Simulation summary

PBEsol on r2SCAN geometries predicts that Ge_N in Ta2N (space group P-31m, no. 162) (energetically preferred site among the inequivalent ones) (remark: not checked against measurements) has a Ge impurity formation energy, referenced to bulk Ge and N2 of 6.26 eV.
r²SCAN gives an In atom (with a share of the trapped electrons; neighbours O at 2.10, 2.20, 2.27, 2.40 and 2.53 Å; nearest metal In at 3.00 Å; 1.9 Å from the defect) at an O vacancy (charge 0; the missing O was bonded to 3 In and 1 Ga; nearest metals In at 1.9 Å, In at 2.1 Å, In at 2.4 Å, Ga at 2.4 Å and Ga at 3.7 Å) in amorphous In-Ga-Zn oxide (In:Ga:Zn = 3:2:1) (remark: a learned potential made the glass; it may ionize in a larger cell) a change in s-orbital occupation in the atomic sphere relative to the same atom in the defect-free structure of 0.14.
r2SCAN+rVV10 on rev-vdW-DF2 geometries predicts that an ordered monolayer of the alkyne C8H6 (R-C≡CH → RCC* + ½ H2, R = phenyl) on bare (111)-oriented iridium surface (coverage 5.24 molecules nm⁻², 2 per surface cell) (remark: not checked against measurements) has a work function of the bare surface of 5.63 eV.
G0W0@ωB97X-D3(BJ)//ωB97X-D3(BJ) predicts that gaseous GaCl2 (name: gallium dichloride) (remark: not checked against measurements) has a binding energy of occupied level 7 counted down from the HOMO, degenerate levels counted once of 13.5 eV, a binding energy of occupied level 8 counted down from the HOMO, degenerate levels counted once of 15.1 eV, a binding energy of occupied level 9 counted down from the HOMO, degenerate levels counted once of 15.7 eV, a binding energy of occupied level 10 counted down from the HOMO, degenerate levels counted once of 24.9 eV, a binding energy of occupied level 11 counted down from the HOMO, degenerate levels counted once of 25.1 eV and a binding energy of occupied level 12 counted down from the HOMO, degenerate levels counted once of 27.8 eV.
HSE06 predicts that the Si_As-Ga_As complex in GaAs (lowest formation energy configuration for each q) (remark: the spin is unsure) has a formation energy change ΔE_form at the VBM for defect charge +1 and a -1.5% hydrostatic change in cell volume of 59 meV, a formation energy change ΔE_form at the VBM for defect charge +1 and a +1.5% hydrostatic change in cell volume of -66 meV, a change in defect formation energy at -1% strain under uniaxial stress along [110] for charge state +1, most favorable orientation, Fermi level at the VBM of 28 meV and a change in defect formation energy at +1% strain under uniaxial stress along [110] for charge state +1, most favorable orientation, Fermi level at the VBM of -7 meV.
HSE06 on r2SCAN geometries predicts that an O atom (bonded to 1 Ga and 2 Zn; to 1 Ga and 3 Zn without the defect; 2.17 Å from the defect) at an O vacancy (charge +2; the missing O was bonded to 1 Ga and 3 Zn; nearest metals Ga at 2.1 Å, Zn at 2.4 Å, Zn at 2.4 Å, Zn at 2.6 Å and Zn at 3.3 Å) in a-Ga-Zn-O (cation ratio Ga:Zn = 1:2) (remark: such values missed their lab check; a learned potential made the glass; includes a lasting rearrangement of the glass) has a C_Q (e²qQ/h) of ¹⁷O of 4.91 MHz.
r2SCAN+rVV10//rev-vdW-DF2 predicts that solid Sr(C5Me5)2(thf)2 (molecular solid, space group: C2/c, formula units per primitive cell: 4) (remark: the same calculation in rev-vdW-DF2 missed its lab check on differences between like compounds) has an enthalpy of sublimation at 298 K of 184.2 kJ/mol.
PBEsol on HSE06 geometries gives Rh on Sn's site in rutile SnO2 (space group P42/mnm) (charge 0, spin 1/2, about D2h symmetry, nucleus: Sn with 6 O at 2.05 to 2.10 Å, 3.7 Å from the atom with the most spin, mean of 4 alike) (remark: the isotropic part lacks core polarization) an a_iso(¹¹⁹Sn) of 44.0 MHz and an anisotropic ¹¹⁹Sn hyperfine coupling constant b (A∥ = a + 2b) of 0.85 MHz.
r2SCAN with semicore states predicts that an O atom (bonded to 1 Ga and 3 Zn at 1.85 to 2.38 Å) in a-Ga-Zn-O (cation ratio Ga:Zn = 1:1) (non-defective cell, melt-quench realization 8) (remark: such values missed their lab check; a learned potential made the glass; the sign means little, as η is near 1) has a C_Q (e²qQ/h) of ¹⁷O of 2.31 MHz.
ωB97M-V//r2SCAN+rVV10 gives the ligand transfer F* + Al(C2H5)3 → C2H5* + AlF(C2H5)2, which hands C2H5 to a top Al atom (originally bonded to 6 F) on 6-coordinate surface site on α-AlF3(01-12) (1.92 nm^2 surface supercell) (remark: not checked against measurements) a pre-reaction adsorption energy, negative for a bound state of -1.92 eV, an energy change from the separated reactants to the products as adsorbed, desorption not included of -1.50 eV and an overall reaction energy for the lowest-energy surface structure found, separated reactants to separated products of -0.11 eV.
r2SCAN+rVV10 predicts that the reaction O-H* + O-Zr(NMe2)3* → (O)2Zr(NMe2)2* + HNMe2 (later ligand exchange; following O-H* + Zr(NMe2)4 → O-Zr(NMe2)3* + HNMe2; the grafted Zr is bonded to two O and one OH of the surface) on amorphous Ta2O5 with 4.7 OH per nm² (1.27 nm² cell) (remark: this method missed its lab check on barriers; one patch of a glass that a learned potential made; the proton has already passed before the step; the saddle may be that of another motion; the starting fragment isn't quite the equation's) has an energy barrier measured from the start of the path of 0.60 eV, a ΔE‡_rev (adsorbed products) of 0.11 eV and an overall activation energy, largest rise from any state to a later one, with desorption included of 1.18 eV.
GGA-PBEsol gives W_Ga in GaN (+1 charge state with 2 unpaired e⁻) (remark: from a small supercell, whose images affect the defect strongly) a W-N bond length (3 nearest N atoms) of 1.97 Å, a W–N stretching force constant for the 3 nearest N neighbors of 14.2 eV/Å², a separation between tungsten and its 4th closest neighboring nitrogen atom of 2.03 Å and a W–N stretching force constant for the 4th nearest N atom of 11.8 eV/Å².
r2SCAN on HSE06 geometries gives the Ti_Si-As_Si complex in 4H-SiC (space group P63mc, no. 186) (4H polytype, charge 0, spin 1/2, on the hexagonal site of Si and the quasi-cubic site of Si, about Cs symmetry, nucleus: Si with 4 C at 1.84 to 1.91 Å, 3.0 Å from the atom with the most spin) (remark: the isotropic part lacks core polarization) an isotropic part of the ²⁹Si hyperfine tensor of -49.9 MHz and an anisotropic ²⁹Si hyperfine constant b (A∥ = a + 2b) of -1.36 MHz.
transition-state theory on rev-vdW-DF2//r2SCAN+rVV10 gives the reaction ZnEt2 → ZnEt* + Et* (dissociative adsorption) on bare Ag(111) facet (periodic surface cell, 1.15 nm²) (remark: r2SCAN+rVV10 missed its lab check on barriers) a log₁₀ of the rate of crossing the barrier from the gas, per free site, in s⁻¹, at p = 1 Torr and T = 200 °C of 4.1, a log₁₀ of the rate of crossing the barrier from the gas, per free site, in s⁻¹, at p = 1 Torr and T = 300 °C of 3.5, a log₁₀ of the rate of crossing the barrier from the gas, per free site, in s⁻¹, at p = 1 Torr and T = 400 °C of 3.2, a log10(k/s⁻¹) from the adsorbed state at 100 °C of 8.3, a log10(k/s⁻¹) from the adsorbed state at 200 °C of 9.2 and a log10(k/s⁻¹) from the adsorbed state at 300 °C of 9.8.
r²SCAN predicts that a Ge vacancy near the interface of SiO2 on Si0.5Ge0.5(001) strained to Si (6.2 Å into the Si0.5Ge0.5 from interface 2, at a site bonded to 2 Ge + 2 Si) (remark: one site in one model; a nearby site is lower; a lower state of another sort isn't counted; not converged with the cell's size; the same calculation in HSE06 missed its lab check) has a spacing of the (q/q−1) and (q+1/q) charge transition levels, U_eff = ε(q/q−1) − ε(q+1/q), at q = -2 of 0.69 eV and a spacing of the (q/q−1) and (q+1/q) charge transition levels, U_eff = ε(q/q−1) − ε(q+1/q), at q = -3 of 0.10 eV.
r2SCAN+rVV10 gives ZrO2:Al (monoclinic P21/c, 12.5 cat.% Al, compensating V_O at 3.12% of O sites, dopants sequentially filling adjacent cation planes ⊥ polar-phase c axis) (fully relaxed Zr28Al4O62 supercell) (remark: not checked against measurements; the polar phase is strongly distorted; the monoclinic phase is strongly distorted) a total energy relative to the ferroelectric orthorhombic phase (Pca21) of -14.5 meV per formula unit.
r²SCAN predicts that an O atom (bonded to 1 In and 2 Ga; 3.06 Å from the defect) at interstitial H (charge -1; as a hydroxyl; nearest metals In at 2.6 Å, In at 2.6 Å, Ga at 2.7 Å, Ga at 2.8 Å and Ga at 3.0 Å) in amorphous 1:2:1 indium-gallium-zinc oxide (remark: not checked against measurements; a learned potential made the glass; metals trap two of the electrons, and in HSE06 such forms are almost never as stable as charge +1; includes a lasting rearrangement of the glass; without the cell's charged background, about 0.2 eV higher per unit of positive charge; with the core hole its sign may differ) has an O 1s binding energy shift without final-state effects, relative to the O average in the defect-free film of 0.01 eV and an initial-state O 1s core-level shift (CLS) from the same atom's binding energy in the pristine structure of 0.02 eV.
BEEF-vdW on rev-vdW-DF2 geometries predicts that an ordered monolayer of the carboxylic acid C8H8O2 (R-COOH → RCOO* + H*, R = benzyl, H* on a surface anion) on bare TiO2(110) in the rutile structure (remark: this kind of calculation missed its lab check; sensitive to the slab's thickness; at one density or more, not every molecule is bonded to the surface; at one density or more, protons moved, so the layer isn't quite the equation's product) has a most stable coverage by energy per molecule (among 2.61, 3.49 and 5.23) of 2.61 molecules/nm².
HISS predicts that a Ge dangling bond (backed by three Ge) near the interface of GeO2 on Ge(110) (0.7 Å into the Ge from interface 2) (remark: one site in one model; the same calculation in HSE06 failed its lab check on Si and SiC) has a thermodynamic charge-state transition energy (0/-1) from the top of the germanium valence band of 0.41 eV.
r2SCAN molecular dynamics predicts that one impact of a neutral 25 eV Ne atom on (100)-oriented Si0.5Ge0.5 (2×1 surface reconstruction, termination of 1 Cl/dimer atom) (normal incidence, aim point 0.1 Å from the highest-lying Si, line–atom distances 0.64 Å (Cl, 1.9 Å above top) and 0.10 Å (Si, at top), 0 K slab, depth = distance below the highest host atom, negative when above) (remark: one trajectory, not a mean) has a kinetic energy carried by the projectile 29.4 fs into the trajectory of 8.45 eV, a kinetic energy carried by the projectile 38.6 fs into the trajectory of 3.48 eV, a kinetic energy carried by the projectile 64.1 fs into the trajectory of 3.24 eV, a kinetic energy carried by the projectile 87.1 fs into the trajectory of 3.08 eV, a kinetic energy carried by the projectile 99 fs into the trajectory of 3.13 eV and a kinetic energy carried by the projectile 122.6 fs into the trajectory of 3.22 eV.
rev-vdW-DF2 gives the surface reaction CH3OH_ads → CH3_ads + OH_ads on Rh(111) with an O precoverage of 11.9 × 10¹⁴ atoms/cm² (cell cross-section 1.01 nm^2) (remark: this method missed its lab check on clean surfaces' barriers) an activation energy from the adsorbed reactant of 2.52 eV, a reverse activation barrier from the separately adsorbed products of 1.51 eV, a transition-state level on the energy profile, with the gas-phase reactant as zero of 1.73 eV and an E_TS(covered) − E_TS(clean), both relative to the gas phase of 0.56 eV.
HSE06 gives a carbon vacancy close to the interface between a SiO2 overlayer and 4H-SiC(11-20) (at a depth of 5.3 Å in the 4H-SiC from interface 1, site bound to 4 Si) (remark: one site in one model) a net spin moment, q = 0 of 0.00 Bohr magnetons and a minimum Si–Si distance across the vacancy (q = 0) of 2.71 Å.
DD-PBE0 on HSE06 geometries gives the O_P-N_P complex in InP (charge 0, spin 1/2, about Cs symmetry, nucleus: In with 4 P at 2.56 Å, 4.25 Å from the atom with the most spin, mean of 2 alike) a N↑ − N↓ in the atom's Voronoi cell of 0.014 electrons.
DD-RSH-CAM gives Pd_Ta in Ta3N5 (space group Cmcm, no. 63) (Wyckoff 4c, CN = 6 (N), d_avg = 2.08 Å) (remark: a further charge may be stable) a most positive stable charge state of 3 e.
r²SCAN predicts that Ni_i migration in C-type Y2O3 (path: the lowest for long-range travel, charge +2) (remark: not checked against measurements) has a migration barrier E_m of 1.22 eV and a volume of migration, defined as +∂E_m/∂p of 3.8 Å3.
LAK on r2SCAN geometries gives an O atom (bonded to 3 In and 1 Zn; 3.20 Å from the defect) at an O vacancy holding two H (charge 0; as two H on metals; the missing O was bonded to 4 In; nearest metals In at 1.9 Å, In at 2.1 Å, In at 2.4 Å, In at 2.6 Å and In at 3.4 Å) in a-In-Zn-O (cation ratio In:Zn = 2:1) (remark: such values missed their lab check; a learned potential made the glass) a C_Q (e²qQ/h) of ¹⁷O of 2.28 MHz.
PBEsol (partly with r2SCAN force constants) + T-matrix and Boltzmann transport gives Cr_Zn in ZnO (defect conc. 1E20/cm3, q = +2, 2 unpaired e⁻, excl. free-carrier scattering) (remark: the same calculation in r2SCAN missed its lab check on dopants that give free carriers; the defect's scattering is probably a little low; leaves out scattering by the defect's spin or reorientation) an average rate of phonon scattering by defects at 1.5 THz from bond-stiffness changes alone of 1.3 ns⁻¹, an average rate of phonon scattering by defects at 2 THz from bond-stiffness changes alone of 4.8 ns⁻¹, an average rate of phonon scattering by defects at 3 THz from bond-stiffness changes alone of 48 ns⁻¹ and an average rate of phonon scattering by defects at 4 THz from bond-stiffness changes alone of 52 ns⁻¹.
r2SCAN molecular dynamics gives the recoil ejection of SiCl from the surface of α-cristobalite SiO2(101) (4.9 single Si–OH per nm²) modified with HCl at 0.6 nm⁻² (individual trajectory after a 41.5 eV surface-normal kick toward the vacuum on SiCl as a whole, linked to the slab by 3 Si–O bonds, its Si located 3.51 Å below the uppermost atom, 1.63 nm² cell at 0 K) a ΔE_pot(t = 39.09 fs) of 17.84 eV, a ΔE_pot(t = 45.03 fs) of 19.19 eV, a ΔE_pot(t = 52.24 fs) of 20.60 eV, a ΔE_pot(t = 58.61 fs) of 21.59 eV, a ΔE_pot(t = 66.24 fs) of 22.57 eV and a ΔE_pot(t = 72.92 fs) of 23.33 eV.
GGA-PBEsol predicts that the solute Fe on the (111) surface of Pt (space group Fm-3m) (unreconstructed, with the B step (close-packed, with a triangular microfacet), on the vicinal (332) surface with terraces 12.8 Å wide, one Fe per 8.3 Å of step, with Fe in place of a top-layer Pt atom at the step's foot) has a local magnetic moment on Fe of 3.3 Bohr magnetons.
RPBE at r2SCAN's lattice predicts that the H_i-C_As complex in c-BAs (charge 0, C3v symmetry, local vibrational mode: the 2nd highest of 9, shared by the defect's H and C, 2-fold degenerate) has an ω_harm (64-site cell, 1 k-point) of 790 1/cm.
PBE0-D3(BJ)//ωB97X-D3(BJ) predicts that the gas-phase dissociation Sc(NH2)(NEtMe)2 → Sc(NEtMe)2 + NH2 (remark: not checked against measurements) has a BDE(0 K) of 4.17 eV.
r2SCAN on HSE06 geometries gives Hf_Mg in MgO (charge 0, spin 1, about C2h symmetry, nucleus: O with 6 Mg at 2.10 to 2.11 Å, 3.64 Å from the atom with the most spin, mean of 4 alike) (remark: in a test radical the isotropic part was over 25% off the all-electron value) an isotropic ¹⁷O hyperfine constant A_iso of -9.52 MHz and an electron–nuclear dipolar coupling constant T for ¹⁷O (A∥ = A_iso + 2T) of -0.47 MHz.